Calculated properties

Q: What does PBEsol give for the (100) face of Ni-Au-In compound NiAu2In (space group No. 139) (4.0 Å thin film)?
A: The D(E) averaged from about 0.2 eV below to about 0.2 eV above EF is 0.597 states/eV per atom.

Task: estimate the HSE06 result for the (100) face of Fr2WOCl5 (space group No. 107) (3.6 Å thin film).
Answer: D(E) averaged from about 0.2 eV below to about 0.2 eV above EF 0.529 states/eV per atom

Task: estimate the PBEsol result for La2AuGe (space group Fm-3m).
Answer: D(E) averaged from about 0.2 eV below to about 0.2 eV above EF 1.224 states/eV per atom, average Fermi velocity 2.309 10⁵ m/s, polycrystalline shear modulus in the Voigt-Reuss-Hill approximation 12.81 GPa, modulus of elasticity (Hill average) 36.19 GPa, elastic stiffness constant C11 83.49 GPa and elastic stiffness constant C12 62.11 GPa

Task: estimate the SCAN+rVV10 result for Sb4SeTe5 (space group Imm2).
Answer: D(E) averaged from about 0.2 eV below to about 0.2 eV above EF 0.639 states/eV per atom

Q: What does r²SCAN give for the (100) face of Co-Pd-Ni compound CoPdNi2 (space group No. 119) (8.9 Å thin film)?
A: The D(E) averaged from about 0.2 eV below to about 0.2 eV above EF is 1.050 states/eV per atom, the spin polarization P close to the Fermi level is -78.86 % and the highest spin magnetic moment among all atomic sites is 2.156 μ_B.

Task: estimate the r²SCAN result for the (110) surface of In3Ga2Te5 (space group I4/mmm) (9.1 Å film) (remark: doubtful: the k-mesh, or the interpolation on it, may be too coarse).
Answer: D(E) averaged from about 0.2 eV below to about 0.2 eV above EF 0.401 states/eV per atom

Task: estimate the PBEsol result for the (0001) face of V-Au compound VAu3 (space group No. 194) (4.6 Å thin film) (remark: not the ground state).
Answer: D(E) averaged from about 0.2 eV below to about 0.2 eV above EF 1.216 states/eV per atom, spin polarization P close to the Fermi level 68.43 % and highest spin magnetic moment among all atomic sites 2.283 μ_B

Task: estimate the HSE06 result for the (11-20) surface of Ni2CuAl2 (space group R3m) (9.3 Å film).
Answer: D(E) averaged from about 0.2 eV below to about 0.2 eV above EF 0.344 states/eV per atom

Task: estimate the r²SCAN result for the Mg-Zn-Ga compound Mg2Zn3Ga4 (space group No. 69).
Answer: D(E) averaged from about 0.2 eV below to about 0.2 eV above EF 0.329 states/eV per atom

Task: estimate the HSE06 result for the (100) surface of Pt2NiZn (space group I4/mmm) (3.9 Å film).
Answer: D(E) averaged from about 0.2 eV below to about 0.2 eV above EF 0.299 states/eV per atom, spin polarization P close to the Fermi level -5.00 % and highest spin magnetic moment among all atomic sites 1.350 μ_B

Task: estimate the r²SCAN result for a (100) thin film of Ti-Nb-Ru compound Ti2Nb3Ru5 (≈13-Å-thick layer, film plane {211} in the underlying cubic frame, outermost Ru exchanged for Al).
Answer: D(E) averaged from about 0.2 eV below to about 0.2 eV above EF 0.556 states/eV per atom

Q: What does rVV10 give for a sheet of HfTaTi2Se8 (space group Cm) (2 layers)?
A: The D(E) averaged from about 0.2 eV below to about 0.2 eV above EF is 0.437 states/eV per atom.

Task: estimate the HSE06 result for the (110) face of V-Mo-Cr compound V4Mo4Cr (space group No. 139) (6.4 Å thin film).
Answer: D(E) averaged from about 0.2 eV below to about 0.2 eV above EF 0.808 states/eV per atom

Task: estimate the GAM result for the Mn-Co-Pt-Al compound MnCoPtAl (space group No. 216).
Answer: D(E) averaged from about 0.2 eV below to about 0.2 eV above EF 0.272 states/eV per atom, average Fermi velocity 6.671 10⁵ m/s, spin polarization P close to the Fermi level 47.66 % and highest spin magnetic moment among all atomic sites 3.640 μ_B

Q: What does MS1 give for a (001) thin film of zirconium tungsten silicide (ZrWSi) (thickness: approx. 8 Å, indexing: ordered cell, substitution: Ta for outermost Zr)?
A: The D(E) averaged from about 0.2 eV below to about 0.2 eV above EF is 0.608 states/eV per atom.

Q: What does HISS give for the Fe-Ni compound FeNi2 (space group No. 63)?
A: The D(E) averaged from about 0.2 eV below to about 0.2 eV above EF is 0.237 states/eV per atom, the spin polarization P close to the Fermi level is -22.69 % and the highest spin magnetic moment among all atomic sites is 3.472 μ_B.

Task: estimate the r2SCAN+SOC result for the (101) face of La-Pd-Sn compound La2Pd2Sn (space group No. 127) (12.2 Å thin film).
Answer: D(E) averaged from about 0.2 eV below to about 0.2 eV above EF 0.586 states/eV per atom

Task: estimate the vdW-DF3-opt2 result for the (11-20) face of Si4C (space group No. 166) (3.5 Å thin film) (remark: doubtful).
Answer: D(E) averaged from about 0.2 eV below to about 0.2 eV above EF 0.251 states/eV per atom

Q: What does PBEsol give for the (10-10) surface of CoCuSn6 (space group R-3) (8.8 Å film)?
A: The D(E) averaged from about 0.2 eV below to about 0.2 eV above EF is 0.525 states/eV per atom.

Task: estimate the r²SCAN result for a (111) film of Ir6Al2B (about 9 Å thick (on the ordered crystal's own axes), with In for the outermost Al).
Answer: D(E) averaged from about 0.2 eV below to about 0.2 eV above EF 0.816 states/eV per atom

Q: What does HSE06 give for the (11-20) surface of TiS (space group P63/mmc) (11.2 Å film)?
A: The D(E) averaged from about 0.2 eV below to about 0.2 eV above EF is 0.427 states/eV per atom.

Task: estimate the HSE06 result for Hf2Pd3Ag (space group P4mm).
Answer: D(E) averaged from about 0.2 eV below to about 0.2 eV above EF 0.277 states/eV per atom

Q: What does LDA give for MgSc2N (space group P63/mmc)?
A: The D(E) averaged from about 0.2 eV below to about 0.2 eV above EF is 0.966 states/eV per atom.

Q: What does HSE06 give for the (010) face of Mo-Ru-Ni compound MoRuNi (space group No. 11) (6.3 Å thin film)?
A: The D(E) averaged from about 0.2 eV below to about 0.2 eV above EF is 0.739 states/eV per atom.

Task: estimate the SOGGA result for the (110) surface of TiNbVIr (space group F-43m) (6.5 Å film).
Answer: D(E) averaged from about 0.2 eV below to about 0.2 eV above EF 1.154 states/eV per atom

Task: estimate the vdW-DF-cx result for a (010) film of ScZrZn3 (about 13 Å thick (on the ordered crystal's own axes), with Mg for the outermost Sc).
Answer: D(E) averaged from about 0.2 eV below to about 0.2 eV above EF 0.620 states/eV per atom

Q: What does HSE06 give for a (110) film of SrMgLaIn (about 14 Å thick, with Hg for the outermost In)?
A: The D(E) averaged from about 0.2 eV below to about 0.2 eV above EF is 0.753 states/eV per atom.

Task: estimate the vdW-DF3-opt2 result for the (101) face of Nb-Al compound Nb5Al3 (space group No. 140) (4.5 Å thin film).
Answer: D(E) averaged from about 0.2 eV below to about 0.2 eV above EF 0.767 states/eV per atom

Q: What does HSE06 give for Heusler YAu2In (space group Fm-3m)?
A: The D(E) averaged from about 0.2 eV below to about 0.2 eV above EF is 0.347 states/eV per atom and the average Fermi velocity is 9.831 10⁵ m/s.

Q: What does r2SCAN+SOC give for the (110) face of ruthenium palladium silicide (Ru4PdSi5) (space group No. 123) (4.1 Å thin film) (remark: doubtful)?
A: The D(E) averaged from about 0.2 eV below to about 0.2 eV above EF is 0.504 states/eV per atom.

Task: estimate the LDA result for the (100) surface of SrScIn (space group P4/nmm) (7.4 Å film).
Answer: D(E) averaged from about 0.2 eV below to about 0.2 eV above EF 1.043 states/eV per atom

Task: estimate the BLYP result for the (001) face of Mn-Ir compound MnIr4 (space group No. 87) (7.6 Å thin film) (remark: not the ground state).
Answer: D(E) averaged from about 0.2 eV below to about 0.2 eV above EF 1.291 states/eV per atom, spin polarization P close to the Fermi level 10.24 % and highest spin magnetic moment among all atomic sites 3.862 μ_B